Calculated properties

DFT-HSE06 predicts that chalcopyrite lithium indium telluride has a lattice thermal conductivity along the most conductive direction at 300 K from the Boltzmann transport equation with HSE06 of 7.01 W/mK.
DFT-HSE06 gives ordered CuAlSe0.5S1.5 (#5) (temperature: 300) a lattice thermal conductivity along the most conductive direction at 300 K from the Boltzmann transport equation with HSE06 of 5.81 W/mK, a mean lattice contribution to the thermal conductivity at 300 K with all elements monoisotopic (Boltzmann equation, HSE06) of 5.59 W/mK, a relative contribution of four-phonon processes to the scattering of heat-carrying modes at 300 K, from the Boltzmann transport equation with HSE06 of 13.2 %, a MFP below which phonons contribute 50% of κ_lat at 300 K (HSE06, BTE) of 193.6 nm, an a-axis lattice thermal conductivity at 300 K (BTE, HSE06) of 5.79 W/mK and a b-axis lattice thermal conductivity at 300 K (HSE06, phonon BTE) of 5.26 W/mK.
DFT-HSE06 gives yttrium(III) telluride (Y2Te3) (#70) a lattice thermal conductivity along the most conductive direction at 300 K from the Boltzmann transport equation with HSE06 of 2.64 W/mK.
DFT-HSE06 predicts that GdAsTe (#62) (temperature: 300) (remark: without scattering by spins, k-mesh untested) has a lattice thermal conductivity along the most conductive direction at 300 K from the Boltzmann transport equation with HSE06 of 7.21 W/mK, a mean lattice contribution to the thermal conductivity at 300 K with all elements monoisotopic (Boltzmann equation, HSE06) of 5.33 W/mK, an a-axis lattice thermal conductivity at 300 K (BTE, HSE06) of 4.77 W/mK, a b-axis lattice thermal conductivity at 300 K (HSE06, phonon BTE) of 7.21 W/mK and a component of the lattice thermal conductivity tensor along c at 300 K (DFT-HSE06, BTE) of 3.65 W/mK.
DFT-HSE06 gives ordered Mg0.2Hg0.8S (#119) a lattice thermal conductivity along the most conductive direction at 300 K from the Boltzmann transport equation with HSE06 of 1.85 W/mK.
DFT-HSE06 gives Ho2TeSe2 (#70) (temperature: 300) a lattice thermal conductivity along the most conductive direction at 300 K from the Boltzmann transport equation with HSE06 of 2.56 W/mK, a mean lattice contribution to the thermal conductivity at 300 K with all elements monoisotopic (Boltzmann equation, HSE06) of 2.44 W/mK, a relative contribution of four-phonon processes to the scattering of heat-carrying modes at 300 K, from the Boltzmann transport equation with HSE06 of 4.4 %, a MFP below which phonons contribute 50% of κ_lat at 300 K (HSE06, BTE) of 57.2 nm, an a-axis lattice thermal conductivity at 300 K (BTE, HSE06) of 2.56 W/mK and a b-axis lattice thermal conductivity at 300 K (HSE06, phonon BTE) of 2.52 W/mK.
DFT-HSE06 gives cubic perovskite cesium calcium fluoride (temperature: 300) a lattice thermal conductivity along the most conductive direction at 300 K from the Boltzmann transport equation with HSE06 of 2.79 W/mK, a mean lattice contribution to the thermal conductivity at 300 K with all elements monoisotopic (Boltzmann equation, HSE06) of 2.80 W/mK, a relative contribution of four-phonon processes to the scattering of heat-carrying modes at 300 K, from the Boltzmann transport equation with HSE06 of 19.8 %, a MFP below which phonons contribute 50% of κ_lat at 300 K (HSE06, BTE) of 4.2 nm, an a-axis lattice thermal conductivity at 300 K (BTE, HSE06) of 2.79 W/mK and a b-axis lattice thermal conductivity at 300 K (HSE06, phonon BTE) of 2.79 W/mK.
DFT-HSE06 gives CaLaAlO4 (#107) a lattice thermal conductivity along the most conductive direction at 300 K from the Boltzmann transport equation with HSE06 of 7.20 W/mK.
DFT-HSE06 gives MgFeCrO4 (#91) (temperature: 300) (remark: without scattering by spins) a lattice thermal conductivity along the most conductive direction at 300 K from the Boltzmann transport equation with HSE06 of 35.44 W/mK, a mean lattice contribution to the thermal conductivity at 300 K with all elements monoisotopic (Boltzmann equation, HSE06) of 34.26 W/mK, an a-axis lattice thermal conductivity at 300 K (BTE, HSE06) of 33.12 W/mK, a b-axis lattice thermal conductivity at 300 K (HSE06, phonon BTE) of 33.12 W/mK and a component of the lattice thermal conductivity tensor along c at 300 K (DFT-HSE06, BTE) of 35.44 W/mK.
DFT-HSE06 gives Ca4MgZn(AsO4)4·4H2O (#2) a lattice thermal conductivity along the most conductive direction at 300 K from the Boltzmann transport equation with HSE06 of 2.95 W/mK.
DFT-HSE06 predicts that aluminum selenide (Al2Se3) (#9) has a lattice thermal conductivity along the most conductive direction at 300 K from the Boltzmann transport equation with HSE06 of 6.31 W/mK and a relative increase in HSE06 κph at T = 300 K with all elements monoisotopic of 2.42 %.
DFT-HSE06 gives CsCuHfSe3 (#63) a lattice thermal conductivity along the most conductive direction at 300 K from the Boltzmann transport equation with HSE06 of 2.03 W/mK.
DFT-HSE06 gives Ca3MgSe4 (#65) (temperature: 300) a lattice thermal conductivity along the most conductive direction at 300 K from the Boltzmann transport equation with HSE06 of 5.19 W/mK, a mean lattice contribution to the thermal conductivity at 300 K with all elements monoisotopic (Boltzmann equation, HSE06) of 5.04 W/mK, a relative contribution of four-phonon processes to the scattering of heat-carrying modes at 300 K, from the Boltzmann transport equation with HSE06 of 17.0 %, a MFP below which phonons contribute 50% of κ_lat at 300 K (HSE06, BTE) of 26.2 nm, an a-axis lattice thermal conductivity at 300 K (BTE, HSE06) of 4.52 W/mK and a b-axis lattice thermal conductivity at 300 K (HSE06, phonon BTE) of 5.08 W/mK.
DFT-HSE06 gives ordered CdSn0.5Si0.5P2 (#82) a lattice thermal conductivity along the most conductive direction at 300 K from the Boltzmann transport equation with HSE06 of 13.56 W/mK.
DFT-HSE06 gives LaCrSbO6 (Cc) (temperature: 300) (remark: without scattering by spins) a lattice thermal conductivity along the most conductive direction at 300 K from the Boltzmann transport equation with HSE06 of 4.62 W/mK, a mean lattice contribution to the thermal conductivity at 300 K with all elements monoisotopic (Boltzmann equation, HSE06) of 4.26 W/mK, an a-axis lattice thermal conductivity at 300 K (BTE, HSE06) of 4.62 W/mK, a b-axis lattice thermal conductivity at 300 K (HSE06, phonon BTE) of 4.38 W/mK and a component of the lattice thermal conductivity tensor along c at 300 K (DFT-HSE06, BTE) of 3.76 W/mK.
DFT-HSE06 gives Al4GeO7 (#31) a lattice thermal conductivity along the most conductive direction at 300 K from the Boltzmann transport equation with HSE06 of 9.19 W/mK.